DFT results

formula & system & functional & remark & number of Bader electrons that the electrode gains from the defect & length of the Al atom's shortest bond, to O [Å] & Bader charge of the Al atom [e] \\
\hline
Al at Hf's lattice site in an m-HfO$_{2}$(001) stack between TiN(111) electrodes & in m-HfO$_{2}$, 3.1 Å from the outermost atomic plane of the electrode at interface 1, coordinated by 6 O, 6.3×10¹³ cm⁻² & DFT (r2SCAN) & one site in one model & -0.20 & 1.85 & 2.59 \\